First-principles data

formula & symmetry & system & theory & remark & result \\
\hline
WNbSe$_{4}$ & P$\bar{6}$m2 & Mo-on-W substitution, 1 of 4 replaced & rVV10 & - & cell length a 3.428 Å; c-axis length 13.04 Å; doped-site bond distance d$_{avg}$, averaged over the 6 nearest neighbours 2.589 Å; lattice volume change on a per-atom basis 0.021 % \\
ZnHgTe$_{2}$ & R3m & - & PBE+D3(BJ) & doubtful: so small a gap may close between the k-points & calculated energy band gap 0.03 eV \\
WNbS$_{3}$Se & P3m1 & neutral S vacancy (site 2 of 3), 24-atom simulation cell & DFT (LDA) & doubtful & density of states within about 0.4 eV of the Fermi energy 0.427 states/eV per atom \\
InTe & P-6m2 & sheet, 2 layers & r²SCAN+D3(BJ) & - & direction-averaged hole mass m$_{h}$ (harmonic mean) 1.902 m_0 \\